compound & space group & system & method & remark & isotropic ⁶⁹Ga hyperfine coupling a [MHz] & axial ⁶⁹Ga hyperfine coupling b (A∥ = a + 2b) [MHz] \\
\hline
wurtzite GaN & P63mc & Mn on Ga's site, charge -1, spin 5/2, about C3v symmetry, nucleus: Ga with 4 N at 1.91 to 1.96 Å, 3.18 Å from the atom with the most spin, mean of 3 alike & r2SCAN on HSE06 geometries & the isotropic part lacks core polarization; in a test radical the isotropic part was over 25% off the all-electron value & 10.2 & 0.59 \\